Calculated properties

Calculations on a neutral Ga vacancy in SrZn3Ga (I4mm) (25-atom cell, from the pure elements) with PBEsol yield an E_f of 1.4 eV.

With SCAN, we obtain for a neutral oxygen-site vacancy (site 2 of 2) in IrAl2O6 (P42/mnm, No. 136) (36-atom cell, from the pure elements) (remark: doubtful: it includes the strain energy of another functional's geometry) an E_f of 2.6 eV.

Calculations on a neutral molybdenum-site vacancy in WMoGe2Si2 (P4/mmm, No. 123) (24-atom cell, from the pure elements) with r2SCAN yield an E_f of 3.0 eV.

Calculations on a neutral aluminum-site vacancy in Ag2CuAl (P2/m, No. 10) (32-atom cell, from the pure elements) with PET-OMat-S (machine-learned potential) yield an E_f of 1.1 eV.

With r2SCAN, we obtain for a neutral gallium-site vacancy (next to 8 Ga and 4 Sc) in Sc2CoNiGa10 (P4/mmm, No. 123) (28-atom cell, from the pure elements) an E_f of 1.0 eV.

With MACE-MPA-0 (machine-learned potential), we obtain for a neutral ruthenium-site vacancy in RuIn2 (P4/mmm, No. 123) (24-atom cell, In-rich) an E_f of 0.1 eV.

With r2SCAN, we obtain for a neutral Ti vacancy (7-fold site) in Ti5Sn4 (P63/mcm) (36-atom cell, Ti-rich) an E_f of 1.4 eV.

Calculations on neutral antisite zinc on the platinum sublattice in BaPtZn (P63/mmc, No. 194) (36-atom cell, from the pure elements) with HSE06 (remark: doubtful: it includes the strain energy of another functional's geometry) yield an E_f of 1.9 eV.

Calculations on a neutral arsenic-site vacancy in CaYNi2As2 (P-3m1, No. 164) (24-atom cell, from the pure elements) with HSE06 (remark: doubtful: it includes the strain energy of another functional's geometry) yield an E_f of 4.3 eV.

Calculations on a neutral cobalt-site vacancy (next to 6 Co, 6 Ga and 2 Ge) in Co6Ga5Ge (Cmmm, No. 65) (36-atom cell, from the pure elements) with r2SCAN yield an E_f of 0.2 eV.

With r2SCAN, we obtain for a neutral C interstitial in BaZnBiSb (C2/m) (32-atom cell, from the pure elements) an E_f of 4.4 eV.

Calculations on neutral antisite tantalum on the iron sublattice in TaFe2Ni9 (P4/mmm, No. 123) (48-atom cell, from the pure elements) with PBEsol yield an E_f of -1.0 eV.

Calculations on neutral interstitial nitrogen in RhBi4 (C2/m, No. 12) (30-atom cell, Rh-rich) with PBEsol yield an E_f of 2.0 eV.

Calculations on a neutral aluminum-site vacancy in V2AlN (R-3m, No. 166) (28-atom cell, from the pure elements) with vdW-DF2 (remark: doubtful: it includes the strain energy of another functional's geometry) yield an E_f of 1.7 eV.

With MACE-MPA-0 (machine-learned potential), we obtain for a neutral silicon-site vacancy (site 2 of 8) in ordered Sn0.1Ge0.1Si0.8 (P1, No. 1) (30-atom cell, from the pure elements) an E_f of 1.7 eV.

Calculations on a neutral arsenic-site vacancy in Mg4Rh7As6 (Im-3m, No. 229) (34-atom cell, from the pure elements) with LDA (remark: doubtful: it includes the strain energy of another functional's geometry) yield an E_f of 2.4 eV.

Calculations on a neutral rubidium-site vacancy (16-fold site) in Rb2NiAs2 (Cmcm, No. 63) (30-atom cell, from the pure elements) with HSE06 yield an E_f of 1.1 eV.

Calculations on a neutral F interstitial in Rb2LiCdF6 (Fm-3m) (40-atom cell, from the pure elements) with LDA (remark: doubtful: it includes the strain energy of another functional's geometry) yield an E_f of -0.1 eV.

With PET-MAD-S 1.6 (machine-learned potential), we obtain for a neutral gallium-site vacancy (site 1 of 5) in Y2PdGa7 (P4mm, No. 99) (30-atom cell, from the pure elements) an E_f of 0.9 eV.

Calculations on neutral antisite cobalt on the silicon sublattice (3-fold site) in Co2Hf3Si4 (C2/m, No. 12) (27-atom cell, from the pure elements) with OFR2 (remark: doubtful: it includes the strain energy of another functional's geometry) yield an E_f of 0.3 eV.

With optPBE-vdW, we obtain for neutral antisite gallium on the antimony sublattice (site 3 of 4) in InGa6P3Sb4 (Cm, No. 8) (42-atom cell, from the pure elements) (remark: doubtful: it includes the strain energy of another functional's geometry) an E_f of 0.6 eV.

Calculations on neutral antisite scandium on the aluminum sublattice in Sc3PtGa2Al3 (P-62m, No. 189) (27-atom cell, from the pure elements) with PBEsol yield an E_f of 1.1 eV.

Calculations on a neutral Nb vacancy in TiTaNb2Co8 (P-4m2) (24-atom cell, from the pure elements) with r2SCAN (remark: doubtful) yield an E_f of 2.2 eV.

Calculations on a neutral oxygen-site vacancy (3-fold site) in BaAl2Ti2O8 (P-3, No. 147) (26-atom cell, from the pure elements) with r2SCAN+D3(BJ) yield an E_f of 6.5 eV.

Calculations on a neutral aluminum-site vacancy in Ti3Pd4Al (Pmma, No. 51) (32-atom cell, from the pure elements) with PBEsol yield an E_f of 2.1 eV.

Calculations on a neutral Y vacancy (5-fold site) in Y8GeSe3S3 (R-3m) (30-atom cell, from the pure elements) with PET-MAD-S 1.6 (machine-learned potential) yield an E_f of 2.5 eV.

With HSE06, we obtain for a neutral germanium-site vacancy (5-fold site) in SrMg4Ge3 (P4/mmm, No. 123) (32-atom cell, from the pure elements) (remark: doubtful: it includes the strain energy of another functional's geometry) an E_f of 1.8 eV.

Calculations on a neutral Sr vacancy (9-fold site) in Sr2As (I4/mmm) (30-atom cell, As-rich) with PET-OMat-S (machine-learned potential) yield an E_f of -0.3 eV.

Calculations on neutral antisite aluminum on the germanium sublattice in Co2AlGe (Fm-3m, No. 225) (32-atom cell, from the pure elements) with PBEsol yield an E_f of -1.0 eV.

Calculations on a neutral P-on-As antisite (site 1 of 3) in Al4PAs3 (R3m) (32-atom cell, from the pure elements) with PET-OMat-S (machine-learned potential) yield an E_f of -0.3 eV.

Calculations on a neutral molybdenum-site vacancy (site 5 of 8) in Mo8P5 (Pm, No. 6) (26-atom cell, Mo-rich) with HSE06 (remark: doubtful: it includes the strain energy of another functional's geometry) yield an E_f of 1.7 eV.

With r2SCAN, we obtain for a neutral magnesium-site vacancy (next to 5 Mg, 8 Ni and 1 Sc) in Mg3ScNi4 (P4/mmm, No. 123) (32-atom cell, from the pure elements) an E_f of 2.3 eV.